Calculated properties

transition-state theory on rev-vdW-DF2//r²SCAN+rVV10 gives the reaction H2 → H* + H* on OH-terminated disordered RuO$_2$ layer on Ru(0001) at 3.8 OH/nm², modelling native ruthenium oxide (1.57 nm² supercell, gas pressure 10 Pa) (remark: r2SCAN+rVV10 missed its lab check on barriers; its electronic state is in doubt; one patch of a glass that a learned potential made; the product can fall back, so it assumes a further step that takes 1 s; with estimated vibrations) a log10(r$_{net}$ / s⁻¹) per site at 150 °C, competing reactions neglected of -5.8, a log10(r$_{net}$ / s⁻¹) per site at 250 °C, competing reactions neglected of -7.0, a log10(r$_{net}$ / s⁻¹) per site at 350 °C, competing reactions neglected of -7.8 and a log10(r$_{net}$ / s⁻¹) per site at 450 °C, competing reactions neglected of -8.4.
rev-vdW-DF2 predicts that CH3C(CH2)NH2 adsorbed on Al/Ni-terminated NiAl(110) (remark: this method missed its lab check) has an E$_{ad}$ (negative = bound) of -0.91 eV and an E$_{form}$ (ref. CH$_4$(g), NH$_3$(g), H$_2$(g)) of 2.33 eV.
r²SCAN ΔSCF on r²SCAN+rVV10 geometries predicts that a Cl atom (bonded to Mo, and to Cu of the surface; one of 2 alike) of intact adsorbed MoCl5 on adsorbate-free Cu (111) facet (coverage 1.14 × 10¹⁴ cm⁻²) (remark: its lab check passed, but had no case like this; may include a change of magnetic state) has a Cl 2p3/2 core-level binding energy relative to E$_F$ (calibrated against one experimental peak) of 198.29 eV.
r²SCAN-D4//ωB97X-D3(BJ) gives the gas-phase dissociative ionization e⁻ + SiF3(Me-amd) → SiF3⁺ + Me-amd + 2 e⁻ (Me-amd: N,N'-dimethylacetamidinato) (remark: not checked against measurements) a 0 K thermochemical limit for the reaction of 13.65 eV.
scalar-relativistic LDA predicts that an isolated neutral He–Zr atom pair (lowest state found, referenced to the free atoms) (remark: not checked against measurements) has an interaction energy at a separation of 0.07 Å of 9536.0 eV, an interaction energy at a separation of 0.1 Å of 5577.9 eV, an interaction energy at a separation of 0.125 Å of 3868.3 eV, an interaction energy at a separation of 0.15 Å of 2803.8 eV, an interaction energy at a separation of 0.2 Å of 1625.2 eV and an interaction energy at a separation of 0.25 Å of 1045.6 eV.
optB88-vdW//rev-vdW-DF2 gives CH$_2$NH adsorbate on Al-terminated γ-TiAl (110) (remark: the same calculation in rev-vdW-DF2 missed its lab check on binding energies) a G$_{ads}$ (harmonic), 10 Pa, 200 °C of -0.27 eV, a G$_{ads}$ (harmonic), 10 Pa, 300 °C of 0.01 eV and a G$_{ads}$ (harmonic), 10 Pa, 400 °C of 0.28 eV.
CCSD(T)//ωB97X-D3(BJ) gives the SiH⁺ + CF$_3$⁻ channel in the electron-impact ion-pair dissociation of gas-phase SiH(CF$_3$) (remark: not checked against measurements) a 0 K thermochemical limit for the reaction of 9.20 eV.
ωB97M-V//ωB97X-D3(BJ) predicts that gaseous Hf(NMe2)2(OEt)⁺ (cation of: bis(dimethylamido)(ethoxo)hafnium) has a 2S+1 (ground state) of 1.
DD-PBE0 on HSE06 geometries gives Sb on Ga's site in InGaZnO4 (space group P2/m) (Ga and Zn ordered in rows, charge +1, spin 1/2, about Cs symmetry, nucleus: Zn with 4 O at 1.95 to 2.03 Å, 3.25 Å from the atom with the most spin, mean of 2 alike) (remark: this charge is never the stable one; the isotropic part lacks core polarization) an isotropic hyperfine coupling constant of ⁶⁷Zn of 5.96 MHz and a b(⁶⁷Zn) (hyperfine convention A∥ = a + 2b) of 0.21 MHz.
scalar-relativistic CCSD(T) predicts that an isolated neutral V–V atom pair (lowest state found, referenced to the free atoms) (remark: not checked against measurements) has an interaction energy at a separation of 0.25 Å of 6187.2 eV, an interaction energy at a separation of 0.3 Å of 3981.8 eV, an interaction energy at a separation of 0.35 Å of 2661.1 eV, an interaction energy at a separation of 0.4 Å of 1853.9 eV, an interaction energy at a separation of 0.45 Å of 1343.4 eV and an interaction energy at a separation of 0.5 Å of 1001.5 eV.
ωB97M-V//ωB97X-D3(BJ) predicts that the gas-phase electron–ZnCl(OAc) collision process yielding the Zn(OAc)⁺ fragment ion, a neutral Cl atom and 2 free electrons (remark: not checked against measurements) has a 0 K thermochemical limit for the reaction of 12.40 eV.
r²SCAN+rVV10 predicts that SiH3(NMe2) adsorbed on dried amorphous SiO2, with strained, exposed Si and 1.4 free OH per nm² (associative (non-dissociative) adsorption at 0.69 nm⁻²) (remark: one small patch, and a learned potential made the glass; the surface is metastable, as it has a lower form; at best metastable, as a reacted form is lower in r2SCAN+rVV10) has an E$_{def}$,surf of 1.17 eV, a distortion energy of the adsorbate, E$_{dist}$,ads of 0.43 eV, an adsorbate-surface interaction energy E$_{int}$ at the adsorbed geometry of -3.37 eV and a change in nonlocal dispersion energy on adsorption of -0.37 eV.
r²SCAN ΔSCF on r²SCAN+rVV10 geometries gives a C atom (bonded to 3 H and N; one of 3 alike) of intact adsorbed AlH3(NMe3) on Ru(0001), with a quarter layer of O in hcp hollows (2×2) (coverage 0.99 per nm²) (remark: not checked against measurements; at best metastable, as a reacted form is lower; the hole is probably overscreened in this small cell) a core-level C 1s binding-energy shift (relative to C bonded to 3 H and N in gaseous AlH3(NMe3), after adding the adsorbate-free surface's work function) of -1.18 eV and a final-state (screening) part of the C 1s shift (relative to C bonded to 3 H and N in gaseous AlH3(NMe3), after adding the adsorbate-free surface's work function) of -1.46 eV.
DD-RSH-CAM gives an Ag$_{\mathrm{Y}}$ center in bixbyite yttrium oxide (8a site, CN = 6 (O), d$_{avg}$ = 2.28 Å) a distance between Ag and its nearest neighbor O in the -1 charge state of 2.26 angstrom, a distance of the Ag atom from the lattice site, charge -1 of 0.00 angstrom, a distance between Ag and its nearest neighbor O in the -2 charge state of 2.51 angstrom, a distance of the Ag atom from the lattice site, charge -2 of 0.06 angstrom, a distance between Ag and its nearest neighbor O in the -4 charge state of 2.72 angstrom and a distance of the Ag atom from the lattice site, charge -4 of 1.03 angstrom.
HSE06 predicts that CuBi (space group Pmma) (crystal structure from r2SCAN, cell edges b, a, c in order of increasing length) (remark: without dispersion, so weakly bound layers or chains may lie too far apart) has a mean Fermi velocity v$_F$ of 10.8 ×10⁵ m/s.
HSE06 on r²SCAN geometries gives an In atom (neighbours O at 2.14, 2.19, 2.21 and 2.27 Å; H at 1.84 Å; nearest metal Ga at 3.13 Å; 1.84 Å from the defect) at an O vacancy holding one H (charge +1; as H on metal; the missing O was bonded to 2 In, 1 Ga and 1 Zn; nearest metals In at 2.1 Å, In at 2.3 Å, Ga at 2.3 Å, Zn at 3.0 Å and Zn at 3.4 Å) in amorphous InGaZnO_x (In/Ga/Zn molar ratio 2/1/3) (remark: such values missed their lab check, which had only other elements; a learned potential made the glass) a ¹¹⁵In nuclear quadrupole coupling constant (C_Q) of 271 MHz and an electric-field-gradient (EFG) asymmetry η of 0.41.
rev-vdW-DF2 predicts that the band of the antisymmetric C-F stretch of CF bonded to C and two F (mixed with the skeletal bend at C bonded to C and three F; the lower in wavenumber of 2 such; one mode per cell) at the reacting site after the step OH* + CF3COOH → O2CCF3* + H2O on hydroxylated monoclinic HfO$_2$($\bar{1}$11) with terminal and bridging OH densities of 2.3 and 2.3 nm⁻² respectively (supercell cross-section 1.3 nm²) (remark: not checked against measurements; the product may have lower forms) has an IR band intensity per simulation cell (electric field along the surface normal) of 3.8 km/mol.
r²SCAN predicts that a single Mo self-diffusion hop by the vacancy mechanism in Mo$_5$Si$_3$ (pentamolybdenum trisilicide) (space group I4/mcm) (Mo(4b) → Mo(4b) jump between equivalent sites, d = 2.45 Å, fractional displacement (0, 0, -0.5)) (remark: not checked against measurements) has an energy barrier E$_b$ of 2.11 eV.
rev-vdW-DF2 gives an ordered monolayer of the thiol C12H26S (R-SH → RS* + ½ H2, R = dodecyl) on Ir(111) (clean surface) (packing density 4.49 molecules/nm², 2 per supercell) (remark: this kind of calculation missed its lab check; such changes were mostly too negative) a coating-induced work function change of -2.12 eV.
scalar-relativistic MP2 predicts that an isolated pair of neutral Na and I atoms (lowest electronic state found, classical scattering by the repulsive part of the potential, by centre-of-mass energy) (remark: not checked against measurements; less sure, as one determinant describes the pair poorly) has an elastic momentum-transfer cross section Q$_m$ at 3000 eV of 0.521 Å².
BEEF-vdW on rev-vdW-DF2 geometries gives an ordered monolayer of the thiol C7H8S (R-SH → RS* + ½ H2, R = benzyl) on bare W(110) (3.54 molecules per nm², 1 per cell) (remark: this kind of calculation missed its lab check; such changes were mostly too negative) a coating-induced work function change of -1.55 eV.
HSE06 on r²SCAN geometries predicts that an O atom (bonded to 4 In; 3.40 Å from the defect) at interstitial H (charge +1; as a hydroxyl; nearest metals Ga at 2.5 Å, In at 2.5 Å, In at 2.5 Å, Zn at 2.7 Å and In at 3.3 Å) in amorphous In-Ga-Zn oxide (In:Ga:Zn = 4:1:1) (remark: such values missed their lab check; a learned potential made the glass; the sign means little, as η is near 1) has a NQCC C_Q for ¹⁷O of -2.46 MHz.
ωB97M-V//ωB97X-D3(BJ) predicts that gaseous InMe(OH)2 (name: dihydroxo(methyl)indium) has an energy change on structural relaxation of the cation after vertical ionization of -1.09 eV.
r²SCAN+rVV10 predicts that the band of the antisymmetric Mo-F stretch of F bonded to Mo (mixed with the torsion of NH2 bonded to Si; the lower in wavenumber of 2 such; one mode per cell) at the reacting site after the step N-MoF5* + NH3 → N-MoF4(NH2)* + HF (earlier: MoF6 binds at N-H and loses F as HF; one surface proton had also moved) on β-Si3N4(0001) with 6.0 NH2 and 6.0 NH per nm² (1.5 nm² cell) (remark: such values missed their lab check in r2SCAN+rVV10; the product may have lower forms; less sure, as it couples to atoms that were held) has a harmonic frequency of 479 1/cm.